Simulation summary

## ordered MgSe₀.₈S₀.₂ [Immm], Se vacancy (V_Se), site 4j at 0.5 0 0.3
r²SCAN with HSE06 band edges results
remark: further charges may be stable
unpaired electrons (charge +2): 0.00
unpaired electrons (charge +1): 1
unpaired electrons (charge 0): 0.00

## MgIrAsO₆ [P3̄1c], (101̄0) surface plane, AsO₂ (out of IrAsO₄) termination above IrO₂ (out of IrAsO₄) and Mg₂O₄
r2SCAN meta-GGA results
tensile surface stress averaged over directions: -0.7 N/m

## InP, Ti migration by the interstitial mechanism, zinc-blende, charge +4
r2SCAN meta-GGA results
migration barrier (in all three dimensions): 2.20 eV

## monoclinic ZrO2 [P21/c], Sc on Zr's site next to Ti on Zr's site
PBE0 results
remark: the host may rearrange around Sc_Zr–Ti_Zr(+1)
transition level above valence band (+1/0): 0.80 eV

## monoclinic Cu₂SiS₃, N at the S position (N_S), site 4a at 0.39 0.08 0.14, in the growth that favours it most
r²SCAN with HSE06 band edges results
formation energy with Fermi level in mid gap: 1.29 eV

## columbite-type nickel(II) metavanadate [Pbcn]
r²SCAN+U results
energy above hull: 7 meV/atom
density: 4.81 g/cm³

## (Lu₀.₇₅Sc₀.₂₅)₂Si₂O₇ [C2/m], random mixed crystal
HSE06 hybrid DFT results
calculated band gap: 6.59 eV

## ZnSeO₃ (zinc selenite) [Pnma], Mg at the Zn position (Mg_Zn), in the growth that favours it most
r²SCAN with HSE06 band edges results
formation energy with Fermi level at valence band top (charge 0): 0.11 eV

## S₈O (cyclooctasulfur oxide) [Pca2₁]
r²SCAN+rVV10 results
energy above hull: 48 meV/atom
cohesive energy: 3.18 eV/atom
density: 2.17 g/cm³
experiment: density = 2.13 g/cm³

## Zn₃(AsO₄)₂ (trizinc diarsenate) [P2₁/c], As-on-Zn antisite defect (As_Zn), site 2a at 0 0 0, in the growth that favours it most
r²SCAN with HSE06 band edges results
remark: further charges may be stable
formation energy with Fermi level at valence band top (charge +1): -1.15 eV

## Y₂O₂Te (yttrium oxytelluride) [I4/mmm], Zr at the Y position (Zr_Y)
r²SCAN with HSE06 band edges results
remark: further charges may be stable
transition level above valence band (+1/0): 1.37 eV
transition level below conduction band (+1/0): 0.28 eV

## Gd₂W₄O₁₅ [P1̄], (001) surface plane, 2 O termination above 2 W, from the bulk band edges
r2SCAN meta-GGA results
ionization energy: 9.55 eV

## TmNiBi [F4̄3m], (100) surface plane, TmBi termination above Ni, from the bulk band edges
HSE06 hybrid DFT results
remark: 4f levels left out
electron affinity: 3.11 eV

## Cu₂GaAlTe₄ [I4̄], Ga vacancy (V_Ga)
r²SCAN+rVV10 with HSE06 band edges results
remark: further charges may be stable
transition level above valence band (0/-1): 0.09 eV
transition level below conduction band (0/-1): 1.50 eV
transition level above valence band (-1/-2): 0.38 eV
transition level below conduction band (-1/-2): 1.21 eV
transition level above valence band (-2/-3): 0.74 eV
transition level below conduction band (-2/-3): 0.85 eV

## KSb [P2₁/c], O at the Sb position (O_Sb), site 4e at 0.32 0.6 0.29
r²SCAN+rVV10 with HSE06 band edges results
zero phonon line (electron capture at charge 0): 0.66 eV
relaxation energy (electron capture at charge 0): 0.20 eV
mean phonon energy (electron capture at charge 0): 17 meV
lower bound on the Huang Rhys factor (electron capture at charge 0): 11.6
classical barrier to nonradiative capture (electron capture at charge 0): 0.27 eV
emission peak if radiative (electron capture at charge 0): 0.46 eV

## zinc blende Si₀.₅Ge₀.₅, F–Sn complex (Fᵢ–Sn_Ge), an ordered alloy
HSE06 hybrid DFT results
remark: Sn_Ge(0) can rearrange into a lower defect; F_i can rearrange into a lower defect
binding energy (positive if they attract) (Sn_Ge(0) + F_i(-1) → Sn_Ge–F_i(-1)): 0.04 eV

## Ruddlesden–Popper NaNdTiO₄ [P4/nmm], O vacancy (V_O), site 2c at 0.25 0.25 0.91
DD-RSH-CAM results
remark: The perfect crystal gains by a distortion that a defect or a carrier set off in another calculation, so it is probably unstable at 0 K, and these numbers are for the undistorted form; 4f levels left out
transition level above valence band (+2/+1): 4.38 eV
transition level below conduction band (+2/+1): 1.62 eV
transition level above valence band (+1/0): 4.97 eV
transition level below conduction band (+1/0): 1.03 eV

## Ca₃SnS₄ [P4/mmm], (110) surface plane, Ca₃SnS₄ termination above Ca₃SnS₄, from the bulk band edges
HSE06 hybrid DFT results
ionization energy: 3.34 eV

## Sc₄Ni₂IrCu [R3̄m], (101̄1) surface plane, a half layer of Cu termination above Sc
r2SCAN meta-GGA results
outer atoms move out from slab middle (Cu): -0.20 Å

## Ta₃SiC₂ [P6₃/mmc], (101̄0) surface plane, 0.5 Si (out of TaSi) termination above Ta (out of TaC), C (out of TaC), TaSi₀.₅ (out of TaSi) and TaC
r2SCAN meta-GGA results
tensile surface stress averaged over directions: 2.8 N/m

## TiTaSe [P4/nmm]
r²SCAN+rVV10 results
nearest neighbours (Ti–Se): 2.59 Å
nearest neighbours (Ta–Se): 2.74 Å

## ordered GeTe₀.₈Se₀.₂ [I4/mmm], (310) surface plane, Ge₅Te₄Se termination above Ge₅Te₄Se
r²SCAN+rVV10 results
outer atoms move out from slab middle (Te): -0.03 Å
outer atoms move out from slab middle (Se): -0.36 Å

## orthorhombic BiSbSe3 [Pnma], F on Se's site, site 4c at 0.37 0.25 0.56
HSE06 hybrid DFT results
transition level above valence band (+1/0): 1.34 eV
transition level below conduction band (+1/0): 0.00 eV

## C₁₂H₁₂Cu₂N₈ [P2₁/c]
r²SCAN+rVV10 results
calculated layer band gap: 1.84 eV

## ordered Hf₀.₅Zr₀.₅O₂ [Pc], W–Al complex (W_Hf–Al_Zr), an ordered alloy
PBE0 results
transition level above valence band (+2/+1): 1.12 eV
transition level above valence band (+1/0): 3.73 eV
transition level above valence band (0/-1): 4.14 eV
transition level above valence band (-1/-2): 5.07 eV
transition level above valence band (-2/-3): 5.48 eV

## Ca₃NiMnO₆ [R3̄c], (022̄1) surface plane, O termination above CaNiO (out of CaNiO₂) and O, from the bulk band edges
r²SCAN+U results
electron affinity: 2.66 eV

## Au₃NbTe₄ [P4̄3m], Au vacancy (V_Au)
r²SCAN+rVV10 with HSE06 band edges results
transition level above valence band (0/-1): 0.06 eV
transition level below conduction band (0/-1): 1.52 eV

## Si (elemental silicon), Fe–Sn complex (Feᵢ–Sn_Si)
HSE06 hybrid DFT results
remark: shallow levels aren't counted
highest stable charge: 1 e
lowest stable charge: 0 e

## hcp elemental gadolinium [P6₃/mmc], (101̄0) surface plane, Gd termination above Gd
r2SCAN meta-GGA results
surface energy: 1.01 J/m²

## CdSiP₂ (cadmium silicon diphosphide) [I4̄2d], Si-on-P antisite defect (Si_P)
r²SCAN with HSE06 band edges results
unpaired electrons (charge +1): 0.00
unpaired electrons (charge 0): 1
unpaired electrons (charge -1): 0.00

## Hg₂ZnSe₃ [Cc], Se vacancy (V_Se), site 4a at 0.15 0.09 0.39, in the growth that favours it most
r²SCAN+rVV10 with HSE06 band edges results
remark: further charges may be stable
formation energy with Fermi level at valence band top (charge +2): 0.30 eV
formation energy with Fermi level at valence band top (charge 0): 1.17 eV

## LiGaW₂O₈ [P2/c], interstitial H (Hᵢ)
r²SCAN with HSE06 band edges results
remark: further charges may be stable
transition level above valence band (+1/0): 3.76 eV
transition level below conduction band (+1/0): 0.92 eV